Simulation summary

1. monoclinic Zn$_3$O(SO$_4$)$_2$ [P2$_1$/m, monoclinic]: r2SCAN meta-GGA theoretical density 3.89 g/cm³, signed distance to the hull of all other phases (positive above) 6 meV atom⁻¹, E$_{coh}$ 4.13 eV atom⁻¹